Q: What does r2SCAN+U+rVV10 give for orthorhombic FeOsCl8 [No. 71]?
A: The calculated direct gap Eg^dir is 0.66 eV.

Q: What does HSE06 hybrid DFT give for orthorhombic KNaPtTe2 [No. 59]?
A: The calculated direct gap Eg^dir is 1.89 eV.

Q: What does r2SCAN meta-GGA give for tetragonal LiTiO2 [No. 141]?
A: The rigidity modulus is 126 GPa and the Young's modulus is 305 GPa.

Task: estimate the r2SCAN meta-GGA result for trigonal LiGa2S2Br [No. 156].
Answer: ΔHf -1.01 eV/atom

Q: What does r2SCAN meta-GGA give for rhombohedral BaRhF6 [No. 166]?
A: The maximum local moment m_max is 0.58 Bohr magnetons and the saturation magnetic polarisation Js is 0.10 T.

Q: What does r2SCAN+rVV10 give for monoclinic Zn2I3Br [No. 5]?
A: The ΔHf is -0.75 eV/atom.

Q: What does r2SCAN meta-GGA give for cubic Mg3P2?
A: The net magnetic moment μ is 0.00 μB/atom.

Q: What does r2SCAN+D4 give for orthorhombic Ge2TeSe [No. 26]?
A: The V/N is 26.4 Å3/atom.

Task: estimate the r2SCAN meta-GGA result for cerussite (PbCO3) [No. 62].
Answer: theoretical density 6.58 g/cm3, decomposition energy (negative if stable) -75 meV/atom and cohesive energy 5.28 eV/atom
In the lab, it shows a density of 6.6 g/cm³ (cerussite, 298 K) and a cohesive energy of 4.8884 eV per atom (standard enthalpy of atomisation at 298 K).

Q: What does r2SCAN meta-GGA give for hexagonal NaRh2H6 [No. 187]?
A: The ΔHf is 0.00 eV/atom.

Task: estimate the r2SCAN meta-GGA result for tetragonal LuAu2 [No. 139].
Answer: rigidity modulus 48 GPa and Young's modulus 126 GPa

Q: What does r2SCAN meta-GGA give for tetragonal Li2CuScO4 [No. 119]?
A: The rigidity modulus is 90 GPa and the Young's modulus is 222 GPa.

Q: What does r2SCAN meta-GGA give for hexagonal BaPdPo [No. 194]?
A: The net magnetic moment μ is 0.00 μB/atom.

Task: estimate the r2SCAN meta-GGA result for U2WOs2 [Cmcm] (no spin).
Answer: rigidity modulus 95 GPa and Young's modulus 250 GPa

Task: estimate the r2SCAN meta-GGA result for tetragonal ThTl2In [No. 123].
Answer: V/N 27.3 Å3/atom

Task: estimate the r2SCAN+D4, Reuss's bound at 300 K result for monoclinic Y6Bi2Se5S7 [No. 6].
Answer: BR (300 K, r2SCAN) 36.5 GPa